Task: estimate the r²SCAN result for the Ta–Si complex (Ta_Hf–Si_Hf) in m-hafnium oxide (charge -1, atom: Si with 3 O at 1.75 to 1.81 Å, part of the defect).
Answer: QTAIM atomic charge of Si in the ground state 1.90 e

Q: What does r2SCAN on r2SCAN+rVV10 geometries give for a Si atom (in SiH3; bonded to 3 H, and to N of the surface) of the adsorbed product of the step SiH3(NiPr2) → SiH3* + NiPr2* on bare AlN (10-10) substrate (adsorbed at an areal density of 1.08/nm²) (remark: the product may have lower forms)?
A: The atoms-in-molecules (AIM) charge on Si in the ground state is 2.70 e, the q_Bader(Si) with the core hole (hole charge included) is 1.96 e and the ΔN_Bader of the adsorbate (core-hole state minus ground state, overestimates charge transfer) is 0.44.

Q: What does r2SCAN on r2SCAN+rVV10 geometries give for a surface Si atom (bonded to 3 N, and to N of the adsorbate; 0.2 Å below the adsorbate-free surface's top heavy atom; Si-N 1.62 to 1.81 Å, Si-adsorbate N 1.87 Å) beside intact adsorbed Ta(NMe2)5 on bare (0001) face of beta-Si3N4 (adsorbed at an areal density of 0.67/nm²) (remark: the surface is metastable, as it has a lower form; at best metastable, as a reacted form is lower)?
A: The atoms-in-molecules (AIM) charge on Si in the ground state is 3.04 e and the q_Bader(Si) with the core hole (hole charge included) is 2.91 e.